CdZn<sub>4</sub>SeS<sub>3</sub>Te (C2); LDA (remark: doubtful: it includes the strain energy of another functional's geometry); ΔE<sub>mix</sub> vs. Imm2 CdZn<sub>4</sub>Se<sub>4</sub>Te and Imm2 CdZn<sub>4</sub>S<sub>4</sub>Te: 5.069 meV per atom